Calculated properties

formula  space group  functional  remark  bulk modulus [GPa]
NbWMo2Si8  P4/mmm  HSE06  -  220
AlIn6GaN8  P3m1  PBEsol  -  146
Ag3CuAl6  P-3m1  PBEsol  -  104
AgCo2BO4  I-42m  PBEsol  not the ground state  174
Sc2RhPd  P4/mmm  MACE-MPA-0 (machine-learned potential)  -  117
Ti2PtNiSi2  Pmn21  PBEsol  -  196
MgScPt  Cmcm  HSE06  -  105
ZnGa2STeSe2  P1  PET-OMat-S (machine-learned potential)  -  36
Ca2SnGeSe4  P2/m  MACE-MPA-0 (machine-learned potential)  -  52
ZrTa2AlC2  P63mc  PBEsol  -  198
Mg2Sc2Pt3  R-3m  PBEsol  -  109
ZnCdAl2Ga2O8  C2/m  HISS  -  216
BeAg2PbS4  I-4  PBEsol  -  66
BaMgCu2Al2  P-3m1  PBEsol  -  55
Cd6Zn2SSe7  P3m1  Stillinger-Weber (force field)  -  58
Rb2Ag2TiSe4  C222  BEEF-vdW  -  20
AlVO4  F-43m  PBEsol+U  -  99
HfTa3Pd2Si4  Cm  MACE-MPA-0 (machine-learned potential)  -  240
SrCu2O4  I41/a  PET-OMat-S (machine-learned potential)  -  110
Rb2BeO2  I4/mmm  MACE-MPA-0 (machine-learned potential)  -  23
La3AlS  Pm-3m  PBEsol  -  57
Cs2TeS2  Cmc21  PBEsol  -  16
AuCu4In  P3m1  PET-OMAD-S (machine-learned potential)  -  122
Sc2PSe  P4/mmm  LDA  -  107